Simulation summary

We ran TM on NaAg₂PCl₆ (space group R3) (remark: doubtful: it includes the strain energy of another functional's geometry) and found that its formation energy is -0.8 eV/atom.